Relaxed structures from a DFT study of Sn on Zn's site in ZnTe (F-43m)

They can include metastable forms and reference structures, such as a clean host or a free molecule. Learned potentials proposed many of the starting structures, and made any amorphous part.

A periodic cell (SnTe128Zn127, charge +2), relaxed in HSE06:
256
Lattice="-12.2927 12.2927 12.2927 12.2927 -12.2927 12.2927 12.2927 12.2927 -12.2927" pbc="T T T"
Zn 12.21 9.144 -9.144
Zn 9.144 12.211 -9.145
Te 7.676 7.677 -7.676
Te 13.837 7.678 -7.677
Te 10.752 10.752 -7.651
Te 7.677 13.837 -7.677
Zn 6.137 6.138 -6.137
Zn 12.282 6.136 -6.135
Zn 9.196 9.197 -6.116
Zn 6.135 12.283 -6.135
Te 7.683 4.608 -4.608
Te 13.829 4.61 -4.61
Te 4.607 7.683 -4.608
Te 10.756 7.679 -4.602
Te 7.678 10.756 -4.602
Te 4.61 13.83 -4.61
Zn 6.164 3.07 -3.069
Zn 12.29 3.074 -3.073
Zn 18.408 3.096 -3.096
Zn 9.218 6.141 -3.065
Zn 3.069 6.165 -3.069
Zn 15.358 6.152 -3.075
Zn 6.14 9.218 -3.065
Zn 12.288 9.216 -3.061
Zn 3.073 12.291 -3.073
Zn 9.216 12.288 -3.061
Zn 6.152 15.358 -3.075
Zn 3.096 18.409 -3.096
Te 1.606 1.607 -1.606
Te 7.695 1.538 -1.538
Te 13.825 1.538 -1.537
Te 19.944 1.541 -1.54
Te 4.615 4.615 -1.544
Te 10.758 4.61 -1.536
Te 16.895 4.615 -1.536
Te 1.538 7.696 -1.538
Te 7.682 7.683 -1.536
Te 13.828 7.683 -1.534
Te 4.609 10.759 -1.536
Te 10.755 10.755 -1.533
Te 1.537 13.826 -1.537
Te 7.683 13.829 -1.534
Te 4.614 16.895 -1.536
Te 1.54 19.944 -1.541
Sn 0 0 0.001
Zn 6.188 0 0
Zn 12.293 0 0
Zn 18.396 0 0
Zn 9.231 3.077 0.005
Zn 15.354 3.077 -0.005
Zn 12.292 6.147 0
Zn 0 6.189 0
Zn 6.157 6.157 0.011
Zn 3.076 9.232 0.005
Zn 9.219 9.219 0.002
Zn 0 12.293 0
Zn 6.146 12.293 0
Zn 3.076 15.354 -0.005
Zn 0 18.397 0
Zn 3.148 3.148 0.083
Te 7.695 -1.538 1.538
Te 13.825 -1.537 1.538
Te 19.944 -1.541 1.541
Te 4.641 1.541 1.541
Te 10.76 1.538 1.538
Te 16.89 1.538 1.538
Te 1.54 4.642 1.541
Te 7.69 4.614 1.537
Te 13.827 4.61 1.536
Te -1.538 7.696 1.538
Te 4.614 7.691 1.537
Te 10.756 7.683 1.534
Te 1.537 10.76 1.538
Te 7.683 10.757 1.534
Te -1.538 13.826 1.538
Te 4.609 13.827 1.536
Te 1.538 16.89 1.538
Te -1.541 19.944 1.541
Te 1.606 -1.607 1.607
Te -1.607 1.607 1.606
Zn 6.164 -3.069 3.07
Zn 12.29 -3.073 3.074
Zn 18.408 -3.096 3.096
Zn 9.231 0.005 3.077
Zn 15.354 -0.005 3.077
Zn 3.147 0.082 3.148
Zn 0.082 3.148 3.148
Zn 6.176 3.096 3.096
Zn 12.295 3.074 3.074
Zn 18.42 3.07 3.07
Zn 15.367 6.141 3.065
Zn -3.07 6.165 3.07
Zn 3.096 6.177 3.096
Zn 9.227 6.152 3.075
Zn 0.005 9.232 3.077
Zn 6.151 9.228 3.075
Zn 12.297 9.216 3.061
Zn -3.074 12.291 3.074
Zn 3.073 12.295 3.074
Zn 9.216 12.298 3.061
Zn -0.005 15.354 3.077
Zn 6.141 15.368 3.065
Zn -3.096 18.409 3.096
Zn 3.069 18.421 3.07
Te 7.683 -4.608 4.608
Te 13.829 -4.61 4.61
Te 4.615 -1.544 4.615
Te 10.758 -1.536 4.61
Te 16.895 -1.536 4.615
Te 1.54 1.541 4.641
Te 7.69 1.537 4.614
Te 13.827 1.536 4.61
Te -1.545 4.615 4.615
Te 4.616 4.616 4.616
Te 10.756 4.61 4.61
Te 16.902 4.608 4.608
Te -4.608 7.683 4.608
Te 1.536 7.691 4.614
Te 7.684 7.685 4.61
Te 13.829 7.679 4.603
Te -1.536 10.759 4.61
Te 4.61 10.756 4.61
Te 10.754 10.755 4.597
Te -4.61 13.83 4.61
Te 1.536 13.827 4.61
Te 7.678 13.829 4.602
Te -1.537 16.895 4.615
Te 4.608 16.903 4.608
Zn 6.138 -6.138 6.138
Zn 12.282 -6.135 6.136
Zn 9.218 -3.065 6.141
Zn 12.292 0 6.146
Zn 15.367 3.065 6.141
Zn -6.138 6.138 6.138
Zn 12.303 6.136 6.136
Zn -3.065 9.218 6.141
Zn 9.223 9.224 6.128
Zn -6.136 12.283 6.136
Zn 0 12.293 6.147
Zn 6.135 12.303 6.136
Zn 3.065 15.368 6.141
Zn 3.069 -3.069 6.165
Zn 15.357 -3.075 6.152
Zn 0 0 6.189
Zn 6.157 0.011 6.157
Zn -3.07 3.07 6.165
Zn 3.096 3.096 6.177
Zn 9.227 3.075 6.152
Zn 0.01 6.157 6.157
Zn 6.155 6.155 6.155
Zn 3.075 9.228 6.152
Zn -3.075 15.358 6.152
Te 7.676 -7.676 7.677
Te 13.837 -7.677 7.678
Te 4.608 -4.608 7.683
Te 10.756 -4.602 7.679
Te 1.538 -1.538 7.696
Te 7.683 -1.537 7.683
Te 13.828 -1.534 7.683
Te -1.538 1.538 7.696
Te 4.614 1.537 7.69
Te 10.756 1.534 7.683
Te -4.608 4.608 7.683
Te 1.536 4.614 7.69
Te 7.684 4.61 7.685
Te 13.829 4.603 7.678
Te -7.677 7.677 7.677
Te -1.537 7.683 7.683
Te 4.609 7.685 7.685
Te 10.748 7.678 7.678
Te 7.677 10.748 7.678
Te -4.602 10.757 7.678
Te 1.534 10.757 7.683
Te -7.678 13.838 7.678
Te -1.535 13.829 7.683
Te 4.602 13.829 7.678
Zn 12.209 -9.144 9.145
Zn 12.375 9.145 9.144
Zn -9.145 12.211 9.145
Zn 9.144 12.375 9.145
Zn 9.196 -6.115 9.197
Zn 6.141 -3.065 9.218
Zn 12.288 -3.061 9.216
Zn 3.076 0.005 9.232
Zn 9.219 0.002 9.219
Zn 0.005 3.077 9.232
Zn 6.151 3.075 9.228
Zn 12.297 3.061 9.216
Zn -3.065 6.141 9.218
Zn 9.223 6.128 9.223
Zn 3.075 6.152 9.227
Zn -6.116 9.197 9.197
Zn 0.002 9.219 9.219
Zn 6.128 9.223 9.223
Zn -3.061 12.288 9.216
Zn 3.061 12.298 9.216
Te 7.677 7.678 10.748
Te 10.686 10.687 10.687
Te 10.752 -7.651 10.752
Te 7.678 -4.602 10.757
Te 4.609 -1.536 10.759
Te 10.755 -1.533 10.755
Te 1.537 1.538 10.76
Te 7.683 1.535 10.757
Te -1.536 4.61 10.758
Te 4.61 4.61 10.756
Te 10.754 4.597 10.755
Te -4.602 7.679 10.756
Te 1.534 7.683 10.757
Te -7.652 10.752 10.752
Te -1.533 10.755 10.755
Te 4.597 10.755 10.755
Zn 9.144 -9.144 12.21
Zn -9.144 9.144 12.21
Zn 6.135 -6.135 12.283
Zn 3.073 -3.073 12.291
Zn 9.216 -3.061 12.288
Zn 0 0 12.293
Zn 6.146 0 12.293
Zn -3.074 3.074 12.29
Zn 3.073 3.074 12.295
Zn 9.216 3.061 12.298
Zn -6.136 6.136 12.282
Zn 0 6.146 12.293
Zn 6.135 6.136 12.303
Zn -3.061 9.216 12.288
Zn 3.061 9.216 12.298
Zn 9.144 9.145 12.375
Te 7.677 -7.677 13.838
Te 4.61 -4.609 13.83
Te 1.537 -1.537 13.826
Te 7.683 -1.534 13.829
Te -1.538 1.538 13.826
Te 4.609 1.536 13.827
Te -4.61 4.61 13.83
Te 1.536 4.61 13.827
Te 7.678 4.603 13.829
Te -7.678 7.678 13.838
Te -1.534 7.683 13.829
Te 4.602 7.679 13.829
Zn 6.152 -3.074 15.358
Zn 3.076 -0.005 15.354
Zn -0.005 3.077 15.354
Zn 6.141 3.065 15.368
Zn 3.065 6.141 15.368
Zn -3.075 6.152 15.358
Te 4.614 -1.536 16.895
Te 1.538 1.538 16.89
Te -1.537 4.615 16.895
Te 4.608 4.608 16.903
Zn 3.096 -3.096 18.409
Zn 0 0 18.397
Zn -3.096 3.096 18.409
Zn 3.069 3.07 18.421
Te 1.54 -1.54 19.944
Te -1.541 1.541 19.944

A periodic cell (SnTe128Zn127, charge +1, net moment 1 μB), relaxed in HSE06:
256
Lattice="-12.2927 12.2927 12.2927 12.2927 -12.2927 12.2927 12.2927 12.2927 -12.2927" pbc="T T T"
Zn 12.291 9.225 -9.218
Zn 9.219 12.293 -9.219
Te 7.682 7.692 -7.673
Te 10.755 10.758 -7.682
Te 7.683 13.828 -7.682
Zn 6.151 6.145 -6.145
Zn 12.291 6.147 -6.141
Zn 9.222 9.225 -6.14
Zn 15.349 9.218 -6.148
Zn 6.152 12.291 -6.148
Zn 12.287 12.295 -6.148
Zn 9.217 15.361 -6.14
Te 7.684 4.609 -4.609
Te 4.614 7.68 -4.609
Te 10.755 7.684 -4.608
Te 16.874 7.655 -4.619
Te 7.683 10.758 -4.607
Te 13.823 10.755 -4.61
Te 4.616 13.831 -4.611
Te 10.755 13.828 -4.607
Zn 3.093 6.126 -3.08
Zn 9.219 6.146 -3.073
Zn 15.344 6.125 -3.066
Zn 6.152 9.218 -3.075
Zn 12.287 9.218 -3.071
Zn 3.096 12.293 -3.073
Zn 9.219 12.293 -3.073
Zn 6.152 15.368 -3.071
Zn 3.093 18.46 -3.066
Te 7.684 1.535 -1.537
Te 13.828 1.535 -1.537
Te 19.977 1.536 -1.538
Te 4.619 4.601 -1.536
Te 10.754 4.609 -1.537
Te 16.899 4.605 -1.537
Te 1.564 7.656 -1.528
Te 7.683 7.684 -1.538
Te 13.824 7.68 -1.537
Te 4.616 10.755 -1.535
Te 10.755 10.758 -1.538
Te 1.554 13.832 -1.533
Te 7.683 13.827 -1.538
Te 4.614 16.905 -1.537
Te 1.539 19.98 -1.537
Zn 3.071 3.073 -0.005
Zn 9.217 3.075 -0.005
Zn 15.363 3.068 -0.001
Zn 21.509 3.068 0.002
Zn 0.001 6.132 0.001
Zn 6.147 6.148 -0.005
Zn 12.287 6.144 -0.001
Zn 18.426 6.13 0.012
Zn 3.088 9.218 0.002
Zn 9.216 9.225 -0.005
Zn 15.349 9.208 0.012
Zn 6.152 12.295 0.002
Zn 12.287 12.29 0.002
Zn 3.09 15.378 0.013
Zn 9.222 15.36 -0.005
Zn 0.011 18.455 0.012
Zn 0.07 12.333 0.07
Te 19.977 -1.535 1.536
Te -1.539 1.536 1.536
Te 4.607 1.537 1.532
Te 10.757 1.538 1.531
Te 16.911 1.537 1.528
Te 1.538 4.606 1.538
Te 7.683 4.613 1.532
Te 13.831 4.612 1.532
Te 19.975 4.605 1.539
Te 4.614 7.681 1.539
Te 10.756 7.692 1.528
Te 16.899 7.681 1.539
Te 7.684 10.758 1.537
Te 13.824 10.756 1.54
Te 4.614 13.829 1.54
Te 1.538 16.905 1.539
Te 7.682 16.893 1.527
Te -1.537 19.98 1.539
Te 4.607 19.974 1.532
Te 1.526 23.048 1.527
Te -1.528 7.656 1.564
Te 1.564 10.747 1.564
Te -1.534 13.832 1.553
Zn 18.444 -3.072 3.072
Zn 3.052 0.007 3.053
Zn 9.219 0 3.052
Zn 15.386 -0.007 3.053
Zn -0.006 3.073 3.072
Zn 6.134 3.085 3.057
Zn 12.294 3.074 3.059
Zn 18.439 3.068 3.075
Zn -3.08 6.126 3.093
Zn 15.362 6.143 3.077
Zn 3.069 6.15 3.07
Zn 9.212 6.167 3.053
Zn 0.001 9.218 3.088
Zn 6.147 9.225 3.072
Zn 12.287 9.22 3.075
Zn -3.074 12.293 3.095
Zn 3.093 12.299 3.094
Zn 9.219 12.293 3.074
Zn 0.011 15.377 3.09
Zn 6.151 15.365 3.075
Zn 3.076 18.442 3.077
Zn -3.067 18.46 3.094
Te 4.581 -1.546 4.582
Te 10.758 -1.54 4.594
Te 16.907 -1.536 4.607
Te 1.531 1.537 4.607
Te 7.68 1.54 4.594
Te 13.856 1.546 4.583
Te -1.537 4.601 4.619
Te 4.607 4.613 4.608
Te 10.765 4.637 4.583
Te 16.907 4.612 4.608
Te -4.61 7.68 4.614
Te 1.538 7.682 4.614
Te 7.683 7.688 4.607
Te 13.831 7.688 4.608
Te -1.536 10.755 4.615
Te 4.619 10.756 4.619
Te 10.754 10.757 4.611
Te -4.611 13.83 4.615
Te 1.538 13.829 4.615
Te 7.684 13.829 4.611
Te -1.537 16.905 4.615
Te 4.607 16.897 4.608
Te 1.531 19.973 4.608
Zn 9.259 -3.142 6.078
Zn 15.382 -3.085 6.134
Zn 6.075 0.041 6.076
Zn 12.362 -0.041 6.078
Zn 3.056 3.085 6.135
Zn 9.178 3.144 6.077
Zn 15.38 3.075 6.145
Zn -0.006 6.148 6.147
Zn 6.134 6.164 6.134
Zn 12.294 6.161 6.146
Zn 3.071 9.225 6.147
Zn 9.217 9.225 6.145
Zn 9.221 15.361 6.145
Zn 6.144 18.424 6.145
Zn -6.146 6.145 6.151
Zn -3.076 9.218 6.152
Zn -6.149 12.29 6.152
Zn 0.001 12.295 6.152
Zn 6.152 12.295 6.153
Zn 12.287 12.29 6.152
Zn -3.072 15.367 6.152
Zn 3.074 15.364 6.152
Te 7.541 -1.676 7.543
Te 10.895 1.677 7.543
Te 10.759 -4.625 7.68
Te 13.846 -1.539 7.68
Te 4.593 1.54 7.68
Te -4.609 4.61 7.685
Te 1.531 4.613 7.683
Te 7.679 4.628 7.68
Te 13.856 4.637 7.675
Te -7.674 7.692 7.682
Te -1.539 7.684 7.684
Te 4.607 7.688 7.683
Te 10.757 7.689 7.682
Te -4.608 10.758 7.683
Te 1.535 10.758 7.684
Te 7.685 10.757 7.685
Te -7.683 13.828 7.684
Te -1.539 13.827 7.683
Te 4.61 13.828 7.685
Te 10.754 13.829 7.685
Te 1.526 16.893 7.683
Te 7.681 16.897 7.682
Zn 9.219 -6.168 9.22
Zn 12.362 -3.141 9.179
Zn 3.051 0 9.22
Sn 9.219 -0.001 9.22
Zn -0.006 3.075 9.217
Zn 6.076 3.145 9.179
Zn -3.073 6.147 9.22
Zn 3.052 6.167 9.213
Zn 9.22 6.169 9.22
Zn -6.141 9.225 9.222
Zn -0.006 9.225 9.217
Zn 6.144 9.225 9.218
Zn 12.294 9.225 9.222
Zn -9.22 12.293 9.22
Zn -3.074 12.292 9.22
Zn 3.073 12.292 9.22
Zn 9.219 12.293 9.22
Zn -6.141 15.36 9.217
Zn -0.007 15.36 9.222
Zn 6.144 15.36 9.222
Zn 6.075 -3.143 9.26
Zn 12.362 3.142 9.261
Te 13.828 -10.756 10.755
Te 10.756 -7.688 10.757
Te 7.679 -4.626 10.759
Te 4.593 -1.54 10.759
Te 1.531 1.538 10.757
Te -1.538 4.609 10.755
Te 4.582 4.638 10.766
Te 10.759 4.626 10.759
Te -4.609 7.684 10.756
Te 1.527 7.693 10.757
Te 7.682 7.689 10.758
Te -7.683 10.758 10.755
Te -1.539 10.758 10.756
Te 4.61 10.757 10.755
Te 10.754 10.757 10.754
Te 10.897 -1.677 10.897
Te 7.542 1.676 10.895
Zn 3.058 3.075 12.294
Zn -6.142 6.148 12.292
Zn -0.001 6.145 12.288
Zn 6.145 6.162 12.295
Zn -9.219 9.225 12.292
Zn -3.071 9.218 12.288
Zn 3.074 9.221 12.288
Zn 9.221 9.225 12.295
Zn -6.149 12.295 12.287
Zn 0.001 12.29 12.288
Zn 6.151 12.29 12.288
Zn 12.286 12.296 12.287
Zn 9.178 -3.143 12.362
Zn 6.076 -0.041 12.362
Zn 9.259 3.142 12.361
Te 7.679 -1.539 13.846
Te -1.538 1.535 13.829
Te 1.532 4.612 13.831
Te -1.537 7.68 13.825
Te 4.608 7.688 13.832
Te -4.611 10.755 13.824
Te 1.539 10.756 13.825
Te 4.582 1.546 13.857
Te 7.674 4.637 13.857
Zn -3.067 6.126 15.346
Zn 6.134 -3.085 15.382
Zn 3.052 -0.007 15.386
Zn -0.001 3.068 15.365
Zn 6.145 3.075 15.381
Zn 3.076 6.143 15.363
Zn -6.149 9.218 15.351
Zn 0.011 9.208 15.35
Te 4.607 -1.536 16.907
Te 1.527 1.537 16.912
Te -1.537 4.605 16.9
Te 4.608 4.612 16.907
Te -4.619 7.655 16.875
Te 1.538 7.681 16.9
Zn 3.071 -3.072 18.444
Zn 3.074 3.068 18.44
Zn 0.011 6.13 18.428
Te 1.536 -1.536 19.977
Te 1.539 4.605 19.976
Zn 0.001 3.068 21.51

A periodic cell (SnTe128Zn127), relaxed in HSE06:
256
Lattice="-12.2927 12.2927 12.2927 12.2927 -12.2927 12.2927 12.2927 12.2927 -12.2927" pbc="T T T"
Zn 12.291 9.217 -9.218
Zn 9.218 12.292 -9.219
Te 13.827 7.681 -7.681
Te 10.756 10.755 -7.684
Te 7.68 13.827 -7.681
Zn 12.285 6.157 -6.139
Zn 9.216 9.223 -6.147
Zn 15.364 9.217 -6.145
Zn 6.145 12.292 -6.144
Te 7.672 4.615 -4.603
Te 13.817 4.66 -4.558
Te 10.749 7.692 -4.603
Te 7.683 10.756 -4.611
Te 4.61 13.83 -4.607
Zn 6.141 3.071 -3.07
Zn 12.285 3.079 -3.061
Zn 18.439 3.074 -3.068
Zn 9.216 6.148 -3.07
Zn 6.147 9.217 -3.077
Zn 12.293 9.223 -3.07
Zn 9.25 12.29 -3.104
Zn 6.152 15.372 -3.083
Zn 15.367 6.178 -3.04
Te 7.732 13.839 -1.586
Te 4.619 16.952 -1.586
Te 1.537 1.537 -1.534
Te 7.661 1.538 -1.516
Te 13.827 1.537 -1.537
Te 19.976 1.535 -1.534
Te 4.607 4.607 -1.537
Te 10.749 4.615 -1.526
Te 16.9 4.611 -1.533
Te 7.68 7.684 -1.534
Te 13.826 7.702 -1.516
Te 4.61 10.753 -1.539
Te 10.757 10.756 -1.537
Te 1.536 19.977 -1.537
Zn 3.077 9.149 -0.069
Zn 6.215 12.287 -0.069
Zn 3.067 15.435 -0.069
Zn 0.011 0.002 0.013
Zn 6.132 -0.003 0.013
Zn 12.291 0 -0.001
Zn 18.438 -0.001 -0.001
Zn 3.071 3.074 0.001
Zn 9.216 3.071 0.005
Zn 15.364 3.073 -0.001
Zn 21.509 3.069 0.003
Zn 6.147 6.141 -0.001
Zn 12.293 6.148 0.005
Zn 18.434 6.144 0.003
Zn 9.223 9.217 -0.001
Zn 12.29 12.293 0.001
Zn 3.072 21.51 0.001
Te 1.331 10.551 1.333
Te 4.813 14.033 1.333
Te 1.54 -1.54 1.543
Te 7.68 -1.538 1.54
Te 13.833 -1.532 1.534
Te 19.973 -1.535 1.537
Te -1.537 1.537 1.54
Te 4.603 1.539 1.543
Te 10.756 1.534 1.537
Te 16.896 1.531 1.534
Te 1.534 4.611 1.536
Te 7.683 4.607 1.538
Te 13.83 4.608 1.537
Te 19.954 4.589 1.536
Te 4.61 7.679 1.535
Te 10.757 7.681 1.538
Te 7.685 10.753 1.536
Te 1.533 16.906 1.535
Te -1.539 19.977 1.538
Zn 6.145 -3.075 3.074
Zn 12.304 -3.061 3.077
Zn 18.425 -3.061 3.071
Zn 3.072 -0.001 3.074
Zn 9.218 -0.001 3.074
Zn 15.364 -0.001 3.074
Zn -0.002 3.074 3.074
Zn 6.145 3.074 3.074
Zn 12.304 3.06 3.071
Zn 18.425 3.06 3.077
Zn 3.072 6.143 3.074
Zn 9.25 6.114 3.072
Zn 15.364 6.146 3.074
Zn -0.071 9.149 3.079
Zn 6.215 9.149 3.069
Zn 12.29 9.219 3.074
Sn 3.072 12.292 3.074
Zn 9.221 12.292 3.074
Zn -0.072 15.436 3.069
Zn 6.215 15.435 3.079
Zn 3.072 18.442 3.074
Te 7.683 -4.608 4.61
Te 13.83 -4.609 4.611
Te 19.954 -4.59 4.613
Te 4.603 -1.541 4.605
Te 10.756 -1.535 4.611
Te 16.896 -1.532 4.614
Te 1.54 1.539 4.605
Te 7.68 1.537 4.609
Te 13.833 1.531 4.614
Te -1.539 4.607 4.61
Te 4.61 4.611 4.612
Te 10.775 4.589 4.613
Te 16.899 4.608 4.611
Te 7.732 7.632 4.621
Te 1.533 7.679 4.613
Te 13.827 7.684 4.609
Te -1.542 10.753 4.613
Te 10.753 10.754 4.612
Te -4.61 13.83 4.612
Te 7.685 13.831 4.613
Te 4.61 16.906 4.613
Te -1.589 16.953 4.621
Te 4.813 10.551 4.815
Te 1.331 14.033 4.815
Zn 6.147 -6.142 6.149
Zn 18.434 -6.145 6.145
Zn 9.216 -3.072 6.144
Zn 15.364 -3.074 6.149
Zn 0.011 -0.003 6.135
Zn 6.132 0.002 6.135
Zn 12.291 -0.001 6.149
Zn -3.072 3.071 6.144
Zn 3.072 3.074 6.148
Zn 9.22 3.069 6.145
Zn 15.365 3.073 6.149
Zn -0.003 6.141 6.149
Zn 12.295 6.144 6.145
Zn -3.079 9.217 6.149
Zn -6.146 12.293 6.148
Zn 12.29 12.292 6.148
Zn 6.152 6.135 6.154
Zn 3.067 9.149 6.217
Zn 9.229 9.212 6.154
Zn -0.072 12.287 6.217
Zn 6.215 12.297 6.218
Zn -3.085 15.372 6.154
Zn 3.077 15.436 6.218
Te 4.608 -4.608 7.685
Te 10.749 -4.616 7.674
Te 16.9 -4.612 7.682
Te 1.537 -1.538 7.683
Te 7.661 -1.539 7.664
Te 13.827 -1.538 7.685
Te -1.518 1.538 7.664
Te 4.606 1.537 7.683
Te 10.753 1.535 7.682
Te -4.605 4.615 7.674
Te 1.536 4.607 7.685
Te 7.687 4.6 7.69
Te 13.829 4.611 7.682
Te 4.619 7.632 7.734
Te -1.536 7.684 7.682
Te 10.764 7.676 7.69
Te 7.732 10.745 7.735
Te -4.613 10.756 7.685
Te 1.533 10.753 7.688
Te -7.684 13.827 7.683
Te -1.589 13.839 7.735
Te 4.61 13.831 7.688
Te 7.68 16.9 7.682
Zn 15.367 -6.179 9.188
Zn 9.216 -6.149 9.218
Zn 6.141 -3.072 9.218
Zn 12.284 -3.081 9.21
Zn 3.072 -0.001 9.221
Zn 9.186 0.002 9.188
Zn 15.364 -0.001 9.217
Zn 0.002 3.071 9.218
Zn 6.143 3.069 9.223
Zn 12.29 3.074 9.216
Zn -3.072 6.148 9.218
Zn 9.221 6.143 9.223
Zn 15.362 6.178 9.188
Zn -6.15 9.223 9.218
Zn -0.003 9.217 9.225
Zn 6.152 9.212 9.231
Zn 12.295 9.221 9.223
Zn -9.221 12.292 9.221
Zn 3.072 12.292 9.224
Zn 3.07 6.114 9.253
Zn -3.107 12.29 9.253
Zn 9.25 12.294 9.253
Te 13.817 -4.661 10.706
Te 10.704 -1.548 10.706
Te 10.749 -7.693 10.751
Te 7.672 -4.616 10.751
Te 4.609 -1.535 10.758
Te 1.535 1.534 10.758
Te 7.679 1.535 10.756
Te 13.826 1.538 10.753
Te -1.529 4.615 10.751
Te 4.61 4.589 10.777
Te 10.756 4.607 10.759
Te -4.605 7.692 10.751
Te 1.536 7.681 10.759
Te 7.687 7.676 10.767
Te -7.686 10.755 10.758
Te -1.539 10.756 10.759
Te 4.61 10.754 10.756
Te 10.775 10.754 10.777
Zn 12.221 0.004 12.223
Zn 12.284 -6.158 12.287
Zn 3.075 -3.061 12.306
Zn 9.207 -3.081 12.287
Zn 6.146 -0.001 12.293
Zn -3.064 3.079 12.287
Zn 3.069 3.06 12.306
Zn 9.214 3.074 12.292
Zn 0.002 6.148 12.296
Zn 6.143 6.144 12.297
Zn -6.141 6.157 12.287
Zn 12.29 6.15 12.292
Zn -3.072 9.223 12.296
Zn 3.072 9.219 12.292
Zn 9.22 9.221 12.297
Te 10.704 -4.661 13.82
Te 4.609 -4.609 13.832
Te 1.532 -1.532 13.836
Te 7.683 -1.538 13.829
Te -1.539 1.537 13.829
Te 4.612 1.531 13.836
Te 10.751 1.538 13.828
Te 1.535 4.608 13.832
Te 7.679 4.611 13.831
Te -4.561 4.66 13.82
Te -7.683 7.681 13.829
Te -1.518 7.702 13.828
Te 4.606 7.684 13.83
Zn 9.186 -6.179 15.369
Zn 6.146 -3.074 15.367
Zn 3.072 -0.001 15.367
Zn 9.215 -0.001 15.367
Zn -0.003 3.073 15.367
Zn 6.147 3.073 15.367
Zn 3.072 6.146 15.367
Zn -3.042 6.178 15.369
Zn 9.186 6.178 15.365
Te 7.679 -4.612 16.903
Te 4.612 -1.532 16.898
Te 1.532 1.531 16.898
Te -1.536 4.611 16.903
Te 4.609 4.608 16.901
Zn 6.143 -6.145 18.436
Zn 3.069 -3.061 18.428
Zn -3.07 3.074 18.442
Zn 3.075 3.06 18.427
Zn 0 6.144 18.436
Te 4.61 -4.59 19.957
Te 1.535 -1.535 19.975
Te -1.536 1.535 19.978
Te 1.533 4.589 19.956
Zn 0 3.069 21.511
